Task: estimate the r2SCAN on HSE06 geometries result for an O vacancy next to an O vacancy (VO–VO) in m-ZrO2 (charge -1, spin 1/2, on the O site with 4 Zr at a mean 2.21 Å and the O site with 4 Zr at a mean 2.21 Å, about Ci symmetry, nucleus: Zr with 7 O at 2.05 to 2.28 Å, 4.07 Å from the atom with the most spin, mean of 2 alike) (remark: hardly checked against measurements for such a metal; the orbital term is left out, and may be large; the isotropic part lacks core polarization; in a test radical the isotropic part was over 25% off the all-electron value).
Answer: ⁹¹Zr anisotropic hyperfine coupling constant b (A∥ = a + 2b) 0.13 MHz